First-principles data

| Compound | System | Theory | Remark | Minimum N–H bond length [Å] | Longest N–H bond [Å] | d(N–Si) [Å] | H-bond distance between its own H and the accepting N atom [Å] | H-bond distance between its own H and the accepting Br atom [Å] |
|---|---|---|---|---|---|---|---|---|
| β-Si3N4(0001) with 6.0 NH2 and 6.0 NH per nm² | surface N atom (bonded to 3 H and Si; donating an H bond to Br, donating an H bond to N; level with the adsorbate-free surface's top heavy atom) beside reacted HBr (split into Br (with no bond to the surface) and H (on N)), coverage 0.67 per nm² | r2SCAN+rVV10 | other products may be lower | 1.02 | 1.07 | 1.82 | 1.80 | 2.08 |